Simulation summary

When Mo2Pt4NiSi5 [Pm] (-2% uniaxial deformation along [001]) is calculated with DFT-r2SCAN, the lattice parameter along the a axis is 5.495 Å, the unit-cell edge length b is 3.464 Å, the lattice constant c is 9.189 Å, the density is 11.12 g/cm^3, the mean NN distance is 2.424 Å and the smallest first-neighbour distance of molybdenum is 2.475 Å.